{"formula": "4H-SiC", "sg": "P63mc", "case": "Au on Si's site, 4H polytype, charge -2, spin 1/2, on the hexagonal site of Si, about Cs symmetry, nucleus: Au with 4 C at 2.14 to 2.17 Å, part of the defect and with the most spin", "xc": "HSE06", "remark": "transition-metal guests' couplings missed their lab check; the orbital term is left out, and may be large", "principal ¹⁹⁷Au hyperfine value (smallest in size) [MHz]": -23.7, "principal ¹⁹⁷Au hyperfine value (middle in size) [MHz]": -74.9, "principal ¹⁹⁷Au hyperfine value (largest in size) [MHz]": -96.6, "core-polarization part of the isotropic ¹⁹⁷Au hyperfine coupling [MHz]": -25.1}
{"formula": "diamond cubic silicon", "sg": "Fd-3m", "case": "iron–gold defect pair (Fe_{i}–Au_{Si}), charge 0, spin 3/2, about Cs symmetry, nucleus: Au with 4 Si at 2.33 to 2.47 Å and 1 Fe at 2.56 Å, part of the defect, 2.56 Å from the atom with the most spin", "xc": "HSE06", "remark": "transition-metal guests' couplings missed their lab check", "principal ¹⁹⁷Au hyperfine value (smallest in size) [MHz]": 2.31, "principal ¹⁹⁷Au hyperfine value (middle in size) [MHz]": 4.85, "principal ¹⁹⁷Au hyperfine value (largest in size) [MHz]": 9.72, "core-polarization part of the isotropic ¹⁹⁷Au hyperfine coupling [MHz]": 1.45}